First-principles data

Crystal & Symmetry & Theory & net magnetization [μB per atom] \\
\hline
Sn3Te2I2 & No. 166 & r2SCAN+rVV10 & 0.00 \\